First-principles data

Calculations on the (010) surface of GeSi11C12 (space group Pm) (against: water) with band alignment (HSE06, as a correction to r2SCAN+rVV10) yield a margin for making hydrogen at pH 7 by HSE06 of 0.86 eV, a margin for making oxygen at pH 7 by HSE06 of 0.97 eV and a limiting margin for splitting neutral water by HSE06 at the most stable face of 0.86 eV. With band alignment (HSE06, as a correction to r2SCAN+rVV10), we obtain for the (100) surface of TlNbO3 (space group P21/c) (against: water) a margin for making hydrogen at pH 7 by HSE06 of 1.92 eV, a margin for making oxygen at pH 7 by HSE06 of 0.08 eV and a limiting margin for splitting neutral water by HSE06 at the most stable face of 0.08 eV. With band alignment (HSE06, as a correction to r2SCAN+rVV10), we obtain for a (001)-oriented W7S30 surface (space group P1) (against: water) a margin for making hydrogen at pH 7 by HSE06 of 0.55 eV, a margin for making oxygen at pH 7 by HSE06 of 0.60 eV and a limiting margin for splitting neutral water by HSE06 at the most stable face of 0.55 eV. Calculations on a (010)-oriented InNb3O8 surface (space group Cmcm) (against: water) with band alignment (HSE06, as a correction to r2SCAN) (remark: the crystal distorts in a learned potential) yield a margin for making hydrogen at pH 7 by HSE06 of 0.34 eV, a margin for making oxygen at pH 7 by HSE06 of 0.84 eV and a limiting margin for splitting neutral water by HSE06 of 0.34 eV. Calculations on a (010)-oriented Li2GaAlTe2Se2 surface (space group Pc) (against: water) with band alignment (HSE06, as a correction to r2SCAN+rVV10) yield a margin for making hydrogen at pH 7 by HSE06 of 0.65 eV, a margin for making oxygen at pH 7 by HSE06 of 0.97 eV and a limiting margin for splitting neutral water by HSE06 at the most stable face of 0.65 eV. With band alignment (HSE06, as a correction to r2SCAN+rVV10), we obtain for the (100) surface of AsP3S6 (space group P21/m) a margin for making hydrogen at pH 7 by HSE06 of 0.42 eV, a margin for making oxygen at pH 7 by HSE06 of 1.18 eV and a limiting margin for splitting neutral water by HSE06 at the most stable face of 0.42 eV. Calculations on a (110)-oriented BaCdSiSe4 surface (space group Ama2) (against: water) with band alignment (HSE06, as a correction to r2SCAN+rVV10) yield a margin for making hydrogen at pH 7 by HSE06 of 0.85 eV, a margin for making oxygen at pH 7 by HSE06 of 0.98 eV and a limiting margin for splitting neutral water by HSE06 at the most stable face of 0.85 eV. Calculations on a (0001)-oriented Mg2Ga4O2S5Cl2 surface (space group P-3m1) (against: water) with band alignment (HSE06, as a correction to r2SCAN+rVV10) yield a margin for making hydrogen at pH 7 by HSE06 of -3.43 eV, a margin for making oxygen at pH 7 by HSE06 of 3.89 eV and a limiting margin for splitting neutral water by HSE06 of -3.43 eV. With band alignment (HSE06, as a correction to r2SCAN+rVV10), we obtain for a (001)-oriented N2H8ThW6S20Br14 surface (space group P-1) a margin for making hydrogen at pH 7 by HSE06 of 1.93 eV, a margin for making oxygen at pH 7 by HSE06 of -0.15 eV and a limiting margin for splitting neutral water by HSE06 at the most stable face of -0.15 eV. Calculations on the (11-20) face of silicon carbide (SiC) (space group R3m) (against: water) with band alignment (HSE06, as a correction to r2SCAN+rVV10) yield a margin for making hydrogen at pH 7 by HSE06 of 0.60 eV, a margin for making oxygen at pH 7 by HSE06 of 1.05 eV and a limiting margin for splitting neutral water by HSE06 at the most stable face of 0.60 eV. With band alignment (HSE06, as a correction to r2SCAN+rVV10), we obtain for a (001)-oriented N2H8ThW6S20Br8Cl6 surface (space group P-1) a margin for making hydrogen at pH 7 by HSE06 of 1.83 eV, a margin for making oxygen at pH 7 by HSE06 of -0.02 eV and a limiting margin for splitting neutral water by HSE06 at the most stable face of -0.02 eV. With band alignment (HSE06, as a correction to r2SCAN+rVV10), we obtain for a (0001)-oriented W5Mo4S30 surface (space group P3) (against: water) a margin for making hydrogen at pH 7 by HSE06 of 0.21 eV, a margin for making oxygen at pH 7 by HSE06 of 0.83 eV and a limiting margin for splitting neutral water by HSE06 at the most stable face of 0.21 eV. Calculations on a (100)-oriented ZnMo2O4 surface (space group C2/c) (against: water) with band alignment (HSE06, as a correction to r2SCAN+U) yield a margin for making hydrogen at pH 7 by HSE06 of 1.74 eV, a margin for making oxygen at pH 7 by HSE06 of -1.08 eV and a limiting margin for splitting neutral water by HSE06 of -1.08 eV. Calculations on the (011) surface of Zn2AsI (space group Pna21) (against: water) with band alignment (HSE06, as a correction to r2SCAN+rVV10) yield a margin for making hydrogen at pH 7 by HSE06 of 0.63 eV, a margin for making oxygen at pH 7 by HSE06 of 0.45 eV and a limiting margin for splitting neutral water by HSE06 at the most stable face of 0.45 eV. Calculations on a (111)-oriented Pb4O3Br2 surface (space group Ccce) (against: water) with band alignment (HSE06, as a correction to r2SCAN+rVV10) (remark: about 0.4 eV more on a face of like energy) yield a margin for making hydrogen at pH 7 by HSE06 of 0.75 eV. Calculations on a (101)-oriented NaLiGa2Te4 surface (space group I-4) (against: water) with band alignment (HSE06, as a correction to r2SCAN+rVV10) (remark: from the mean of two faces 0.6 eV apart) yield a margin for making hydrogen at pH 7 by HSE06 of 0.78 eV, a margin for making oxygen at pH 7 by HSE06 of 0.45 eV and a limiting margin for splitting neutral water by HSE06 at the most stable face of 0.45 eV. With band alignment (HSE06, as a correction to r2SCAN+rVV10), we obtain for the (010) surface of Li2CdGeSe2S2 (space group Pmn21) (against: water) a margin for making hydrogen at pH 7 by HSE06 of 0.71 eV, a margin for making oxygen at pH 7 by HSE06 of 1.21 eV and a limiting margin for splitting neutral water by HSE06 at the most stable face of 0.71 eV. With band alignment (HSE06, as a correction to r2SCAN+rVV10), we obtain for a (010)-oriented AlSi7C7N surface (space group Pmn21) (remark: from the mean of two faces 0.3 eV apart; about 0.3 eV more on a face of like energy) a margin for making hydrogen at pH 7 by HSE06 of 1.27 eV. Calculations on a (001)-oriented Ag2CdSiSe3S surface (space group Cm) with band alignment (HSE06, as a correction to r2SCAN+rVV10) yield a margin for making hydrogen at pH 7 by HSE06 of 0.23 eV, a margin for making oxygen at pH 7 by HSE06 of 0.14 eV and a limiting margin for splitting neutral water by HSE06 at the most stable face of 0.14 eV. With band alignment (HSE06, as a correction to r2SCAN+rVV10), we obtain for a (111)-oriented BaSrZnTeO6 surface (space group P42/nnm) a margin for making hydrogen at pH 7 by HSE06 of 1.17 eV, a margin for making oxygen at pH 7 by HSE06 of 0.61 eV and a limiting margin for splitting neutral water by HSE06 at the most stable face of 0.61 eV. Calculations on a (010)-oriented GeSi17C18 surface (space group Cm) with band alignment (HSE06, as a correction to r2SCAN+rVV10) yield a margin for making hydrogen at pH 7 by HSE06 of 0.90 eV, a margin for making oxygen at pH 7 by HSE06 of 1.08 eV and a limiting margin for splitting neutral water by HSE06 at the most stable face of 0.90 eV. Calculations on the (010) surface of LiAlTe2 (space group Pna21) (against: water) with band alignment (HSE06, as a correction to r2SCAN+rVV10) yield a margin for making hydrogen at pH 7 by HSE06 of 1.00 eV, a margin for making oxygen at pH 7 by HSE06 of 0.89 eV and a limiting margin for splitting neutral water by HSE06 at the most stable face of 0.89 eV. With band alignment (HSE06, as a correction to r2SCAN+rVV10), we obtain for a (100)-oriented Pb3Ti2O7 surface (space group Cmc21) (against: water) a margin for making hydrogen at pH 7 by HSE06 of 2.36 eV, a margin for making oxygen at pH 7 by HSE06 of -0.16 eV and a limiting margin for splitting neutral water by HSE06 at the most stable face of -0.16 eV. With band alignment (HSE06, as a correction to r2SCAN+rVV10), we obtain for a (22-3)-oriented Mg3CdTeSe3 surface (space group Cm) (against: water) a margin for making hydrogen at pH 7 by HSE06 of 0.32 eV, a margin for making oxygen at pH 7 by HSE06 of 1.26 eV and a limiting margin for splitting neutral water by HSE06 at the most stable face of 0.32 eV.